DFT results

CoScSn (space group P42/mmc) by r2SCAN → density 6.31 g/cm^3, cohesive energy 4.22 eV per atom, total DOS at the Fermi energy 0.687 per eV per atom